[PBEsol] Bi2Sb4SeTe8, two-dimensional crystal (remark: doubtful): E_vac − E_VBM = 5.03 eV
[HSE06] In4P3Sb (space group R3m), (11-20) surface, 8.5 Å film: E_vac − E_VBM = 5.35 eV
[HISS] rhombohedral ordered Mg0.4Cd0.6S (space group R-3m, #166), (11-20)-oriented surface, 7.5 Å film: E_vac − E_VBM = 6.06 eV
[LDA] monoclinic ordered Mg0.5Cd0.5Se (space group Cm, #8), (0 1 0)-oriented surface, 4.3 Å film: E_vac − E_VBM = 6.33 eV
[optPBE-vdW] orthorhombic CdAg2SiS2Se2 (space group Fmm2, #42), (1 1 0)-oriented surface, 14.1 Å film: E_vac − E_VBM = 5.97 eV
[r2SCAN+D3(BJ)] monoclinic Sn2Ti2ZrSe10 (space group C2/m, #12), two-dimensional crystal, 1 layer: E_vac − E_VBM = 5.87 eV
[HSE06] Sr2CoOsO6 (space group I4/m), (100) surface, 5.5 Å film (remark: doubtful: the cells may be in different spin or electronic states, so their differences needn't come from the stated change): E_vac − E_VBM = 4.69 eV
[GAM] trigonal TiLi2N2 (space group P-3m1, #164), (11-20)-oriented surface, 6.1 Å film: E_vac − E_VBM = 3.82 eV
[PBEsol] orthorhombic ZnMg2O3 (space group Cmc2_1, #36), (1 0 0)-oriented surface, 14.7 Å film: E_vac − E_VBM = 5.45 eV
[LDA] tetragonal Al2SrTe4 (space group I422, #97), (1 0 0)-oriented surface, 16.4 Å film: E_vac − E_VBM = 5.72 eV
[PBEsol] tetragonal CdPb4S5 (space group I4, #79), (1 1 0)-oriented surface, 6.5 Å film: E_vac − E_VBM = 4.61 eV
[PBEsol] ordered Sc0.5Al0.5N, slab cut parallel to the (001) plane, about 8 Å thick ({100} on the underlying cubic axes), with Ga for the outermost Sc: E_vac − E_VBM = 4.89 eV